phonons alone in r²SCAN, at 300 K gives ScPt₂In₂ in Pmmn a mean free path of electrons at 300 K in r2SCAN of 6.0 nm. phonons alone in r²SCAN, at 300 K gives β-Ta in P4₂/mnm a mean free path of electrons at 300 K in r2SCAN of 1.9 nm. phonons alone in r²SCAN, at 300 K predicts that Ti3Ru4Si in P4/mmm has a mean free path of electrons at 300 K in r2SCAN of 52.7 nm. phonons alone in r²SCAN, at 300 K gives Mg₅In₂ in Ibam a mean free path of electrons at 300 K in r2SCAN of 10.9 nm. phonons alone in r²SCAN, at 300 K gives ZrAgZn in P6₃/mmc a mean free path of electrons at 300 K in r2SCAN of 4.5 nm. phonons alone in r²SCAN, at 300 K predicts that Li₃In₂ in R3̄m has a mean free path of electrons at 300 K in r2SCAN of 14.9 nm. phonons alone in r²SCAN, at 300 K predicts that Zr₃Tc₂Zn in P4/mmm has a mean free path of electrons at 300 K in r2SCAN of 5.7 nm. phonons alone in r²SCAN, at 300 K gives Y₂Pd₂Al in Immm a mean free path of electrons at 300 K in r2SCAN of 5.6 nm. phonons alone in r²SCAN, at 300 K gives In₃SnO₆ in R3̄ a mean free path of electrons at 300 K in r2SCAN of 20.5 nm. phonons alone in r²SCAN, at 300 K gives Ni₄Sb₃Te₅ in R3 a mean free path of electrons at 300 K in r2SCAN of 6.7 nm. phonons alone in r²SCAN, at 300 K gives Sr₂CaSn₂N₂ in P2₁/m a mean free path of electrons at 300 K in r2SCAN of 12.5 nm. phonons alone in r²SCAN, at 300 K gives MgHf3N4 in Pm-3m a mean free path of electrons at 300 K in r2SCAN of 8.1 nm. phonons alone in r²SCAN, at 300 K predicts that Zr4TaN4 in I4/m has a mean free path of electrons at 300 K in r2SCAN of 6.0 nm. phonons alone in r²SCAN, at 300 K predicts that Hf5ZrN5 in C2/m has a mean free path of electrons at 300 K in r2SCAN of 5.2 nm. phonons alone in r²SCAN, at 300 K gives NbRh₂ in Cmmm a mean free path of electrons at 300 K in r2SCAN of 7.9 nm. phonons alone in r²SCAN, at 300 K gives RuCu₂Zn₅ in I4/mmm a mean free path of electrons at 300 K in r2SCAN of 7.8 nm. phonons alone in r²SCAN, at 300 K gives La₅Th₃Sb₈ in R3̄m a mean free path of electrons at 300 K in r2SCAN of 11.3 nm. phonons alone in r²SCAN, at 300 K gives Mg2InN in P63/mmc a mean free path of electrons at 300 K in r2SCAN of 4.8 nm. phonons alone in r²SCAN, at 300 K predicts that Y₂Ir₃Si in R3̄m has a mean free path of electrons at 300 K in r2SCAN of 4.1 nm. phonons alone in r²SCAN, at 300 K predicts that SrPd₂Ge₂ in I4/mmm has a mean free path of electrons at 300 K in r2SCAN of 4.2 nm. phonons alone in r²SCAN, at 300 K gives Y₆ScS₈ in Fm3̄m a mean free path of electrons at 300 K in r2SCAN of 6.4 nm. phonons alone in r²SCAN, at 300 K gives InZr₃N₂ in P6₃/mmc a mean free path of electrons at 300 K in r2SCAN of 2.9 nm. phonons alone in r²SCAN, at 300 K predicts that Sc3CO2 in C2/c has a mean free path of electrons at 300 K in r2SCAN of 12.0 nm. phonons alone in r²SCAN, at 300 K gives Th₅C in R3̄m a mean free path of electrons at 300 K in r2SCAN of 3.0 nm.